DFT results

crystal; system; functional; remark; quadrupole coupling C_Q of ¹⁷O [MHz]
amorphous InGaZnO4 generated with a cooling rate of 3 K/ps; O atom (bonded to 1 In and 2 Ga at 1.83 to 2.13 Å), quenched sample no. 1, free of defects; HSE06 on r²SCAN geometries; "such values missed their lab check; a learned potential made the glass"; 6.31